DFT results

formula & symmetry & functional & result \\
\hline
Ti$_{2}$InN & R3m, No. 160 & PBEsol & near-Fermi-level density of states (DOS, window half-width ≈ 0.2 eV) 0.582 states/eV per atom; mean Fermi velocity ⟨v$_{F}$⟩ 2.588 10⁵ m/s; direction-averaged ω$_{p}$ 3.239 eV; free-carrier plasma energy in the ab plane 3.588 eV; intraband plasma energy for polarisation parallel to the c axis 2.391 eV; ρ × λ (directional average) 16.76 10⁻¹⁶ Ω m² \\
HfTa$_{2}$NbC$_{4}$ & Pmmm, No. 47 & HISS & near-Fermi-level density of states (DOS, window half-width ≈ 0.2 eV) 0.247 states/eV per atom \\